Simulation summary

According to r2SCAN, sigma-5 (310)[001] symmetric tilt grain boundary in fcc Cu with Hf impurity (solute on the roomiest Cu site, 0.81 nm² of boundary per solute atom) (remark: this method missed its lab check) has a segregation energy relative to a substitutional site in bulk Cu (negative = favorable segregation) of -1.52 eV.